Simulation summary

## H-covered Si(001)-2×1 with rebonded SB steps, reaction SiHSiH3(g) + H* → SiH2(SiH3)* (insertion in a surface bond) at a surface Si atom that is rebonded to a step, 4.73 nm² cell
ωB97M-V//r²SCAN+rVV10 results
remark: not checked against measurements; a structure isn't fully relaxed
product energy referenced to the separated reactants: -2.83 eV

## amorphous HfO2 with 6.7 OH per nm², reaction MoO2Cl2 → MoO2Cl* + Cl* at a full inhibitor layer of trimethoxy(propyl)silane (bound by Si(nPr)(OMe)3 + H* → SiC5H13O2* + CH4O; 2.5 per nm²), less one molecule per cell,, 1.19 nm² cell
optB88-vdW//r²SCAN+rVV10 results
remark: not checked against measurements; one patch of a glass that a learned potential made
reaction energy before product desorption, relative to the separated reactants: -1.44 eV

## the reaction CH2CHCHC* → CHCHCHC* + H* on Al/Rh-terminated RhAl(110)
rev-vdW-DF2 results
remark: not checked against measurements
ΔEr (each adsorbed species calculated separately): 0.03 eV

## SiHOH(a) → SiOH(a) + H(a) on the Mo(321) facet
r²SCAN+rVV10//rev-vdW-DF2 results
remark: not checked against measurements
ΔEr (each adsorbed species calculated separately): -0.55 eV